| compound | space group | theory | remark | result |
|---|---|---|---|---|
| Sr$_{3}$SbN | P6$_{3}$/mmc | r2SCAN + spin-orbit coupling | - | Seebeck coefficient S (undoped, DOS scattering, 600 K) 809 μV/K; Seebeck coefficient S (undoped, DOS scattering, 900 K) 523 μV/K |
| ZrS$_{2}$ | P6$_{3}$mc | HSE06 + spin-orbit coupling | - | Seebeck coefficient S (undoped, DOS scattering, 900 K) 358 μV/K |
| B20 RhSi | P213 | r2SCAN + spin-orbit coupling | The undoped crystal's own electrons and holes change the coefficient by 10 μV/K or more up to 10²¹ per cm³ at 300 K, up to 10²¹ at 600 K and up to 10²¹ at 900 K, and the second set's often at heavier doping and lower temperature too. Those values hang on the overlap, and on giving electrons and holes the same relaxation time. HSE06 gives these bands no gap | Seebeck coefficient S (undoped, DOS scattering, 300 K) -35 μV/K; Seebeck coefficient S (undoped, DOS scattering, 600 K) -64 μV/K; Seebeck coefficient S (undoped, DOS scattering, 900 K) -63 μV/K |
| InSbSe | Cm | r2SCAN + spin-orbit coupling | - | Seebeck coefficient S (undoped, DOS scattering, 600 K) -930 μV/K; Seebeck coefficient S (undoped, DOS scattering, 900 K) -627 μV/K |